{"compound": "CsF6Fe", "space_group": "R-3", "method": "PBEsol", "direction-averaged hole mass mh (harmonic mean) [m₀]": 5.511, "shear modulus (VRH average) [GPa]": 6.06, "VRH Young's modulus [GPa]": 15.76, "C11 [GPa]": 24.22, "C12 [GPa]": 7.80, "C13 [GPa]": 5.38}
{"compound": "Ga2SeTe", "space_group": "P-6m2", "method": "r²SCAN+D3(BJ)", "direction-averaged hole mass mh (harmonic mean) [m₀]": 0.213}
{"compound": "Ruddlesden-Popper O4SnSr2", "space_group": "I4/mmm", "system": "under 3 GPa", "method": "MVS", "direction-averaged hole mass mh (harmonic mean) [m₀]": 1.388}
{"compound": "Ga6AlAsSb6", "space_group": "Imm2", "method": "r²SCAN", "direction-averaged hole mass mh (harmonic mean) [m₀]": 0.090}
{"compound": "GeSe3Tl2", "space_group": "P-1", "system": "(001) biaxial strain, ε = +1.5%", "method": "PBEsol", "direction-averaged hole mass mh (harmonic mean) [m₀]": 0.570, "E(ε) − E(0) [meV/atom]": 0.971, "average in-plane stress (tensile positive) [GPa]": 0.411}
{"compound": "In3GaP4", "space_group": "Amm2", "method": "r²SCAN", "direction-averaged hole mass mh (harmonic mean) [m₀]": 0.190}
{"compound": "C2HgN2Se2", "space_group": "C2/m", "system": "fixed C2HgN2S2 cell", "method": "r²SCAN+D4", "direction-averaged hole mass mh (harmonic mean) [m₀]": 0.819}
{"compound": "Br6FeK2Na", "space_group": "Fm-3m", "method": "PBEsol", "remark": "not the ground state; doubtful", "direction-averaged hole mass mh (harmonic mean) [m₀]": 1.326}